DFT results

Formula & Symmetry & System & Theory & Remark & Result \\
\hline
ScPdGe & #157 & Pb-for-Ge substitution (PbGe) (next to 6 Pd and 3 Sc), 1 of 9 replaced & DFT-r2SCAN & - & D(E) averaged from about 0.4 eV below to about 0.4 eV above EF 0.504 states/eV per atom \\
PdNi5 & P-3m1 & (10-10) surface, 6.6 Å film & DFT-r2SCAN & - & surface formation energy 2.12 J/m² \\
Ba4In2O & #141 & - & SevenNet-0 (machine-learned potential) & doubtful: it relaxed to a cell whose proportions differ from the given one's by over 8% & lowest ω_opt(Γ) (< 0 if imaginary) 22.79 1/cm \\
half-Heusler TiPtGe & - & Zn-for-Ti substitution (ZnTi), 1 of 8 replaced & DFT-r2SCAN & - & ΔE_sub 2.73 eV \\
Nb3Mo9Al4 & P-4m2 & neutral Mo vacancy (site 3 of 3), 32-atom cell, from the pure elements & AM05 & doubtful: it includes the strain energy of another functional's geometry & energy of formation 3.30 eV \\
Co3B2O6 & Pnnm & In substituting for Co (site 2 of 2), 1 in 12 & r2SCAN+rVV10 & not the ground state & cell spin magnetic moment 32 μ_B; largest local magnetic moment (spin contribution) 2.656 μ_B \\
IrSi & P21/c & (010) surface, 20.5 Å film & DFT-HSE06 & - & D(E) averaged from about 0.2 eV below to about 0.2 eV above EF 0.121 states/eV per atom \\
CoNi3Al2 & #99 & Ga-for-Al substitution (GaAl) (next to 4 Co and 4 Ni), 1 of 8 replaced & DFT (LDA) & doubtful: it includes the strain energy of another functional's geometry & ΔE_sub 0.48 eV \\
CsLiCdO2 & #12 & neutral H at an interstitial site (H_i), 30-atom host supercell, chemical potentials taken from the elemental phases & SevenNet-0 (machine-learned potential) & - & energy of formation -0.16 eV \\
Mo2VSnS8 & #156 & In-for-Mo substitution (In_Mo) (site 1 of 2), 1 of 6 replaced & PBEsol+DMFT & - & highest long-lived on-site d-electron moment in the paramagnetic (PM) phase 0.610 μ_B; largest instantaneous d-shell magnetic moment 1.848 μ_B \\
InTeI & C2/m & neutral In vacancy, 36-atom cell & v2-sregTM & - & cell spin magnetic moment 1.093 μ_B; largest local magnetic moment (spin contribution) 0.293 μ_B \\
K3NbO2S2(1 1 0) surface & #42 & d_slab = 17.2 Å & DFT-HSE06 & - & calculated Eg^dir 3.813 eV \\
Zr2MnRh & #123 & - & MACE-MPA-0 (machine-learned potential) & - & formation energy per atom -0.49 eV per atom \\
Mg7AlPt4 & Imma & far pair & r2SCAN+D3(BJ) & - & D(E) averaged from about 0.4 eV below to about 0.4 eV above EF 0.307 states/eV per atom \\
YIr2GaSi(1 0 0) surface & #129 & d_slab = 8.1 Å & r2SCAN+SOC & - & surface formation energy 1.80 J/m² \\
Ti3Ru2Sn3 & #189 & - & MACE-MPA-0 (machine-learned potential) & - & volume per atom 17.7 Å³/atom \\